DFT results

C (Fd-3m), Ru on C's site
functional: r²SCAN
Bader charge of the Ru atom in charge state +1: 0.85 e
Bader charge of the Ru atom in charge state 0: 0.63 e
Bader charge of the Ru atom in charge state -1: 0.54 e

rhombohedral Sb2Te3 (R-3m), Ru on Sb's site
functional: r2SCAN+rVV10
Bader charge of the Ru atom in charge state -1: 0.06 e

trigonal Te (P3121), interstitial Ru
functional: r2SCAN+rVV10
Bader charge of the Ru atom in charge state +2: -0.04 e
Bader charge of the Ru atom in charge state +1: -0.06 e
Bader charge of the Ru atom in charge state -1: -0.12 e

alpha-Al₂O₃ (R-3c, #167), Ru_Al center
functional: r²SCAN
Bader charge of the Ru atom in charge state +2: 2.17 e
Bader charge of the Ru atom in charge state +1: 1.88 e
Bader charge of the Ru atom in charge state 0: 1.50 e
Bader charge of the Ru atom in charge state -1: 1.02 e
Bader charge of the Ru atom in charge state -5: -1.52 e